| compound | space group | functional | mean electron effective mass [electron masses] |
|---|---|---|---|
| KNa$_2$P | Pmmn | DFT-r2SCAN | 0.15 |
| GaInS$_2$Se | Cm | vdW-DF-C09 | 0.18 |